Calculations on RhTi7(CO3)16 (P-1) with r2SCAN yield a mass density of 2.83 g/cc, an energy above the convex hull of competing phases of 63 meV atom⁻¹ and a cohesion energy of 5.97 eV per atom.
With optB86b-vdW, we obtain for As2Te2Se (R-3m) a mass density of 6.05 g/cc and an energy above the convex hull of competing phases of -16 meV atom⁻¹.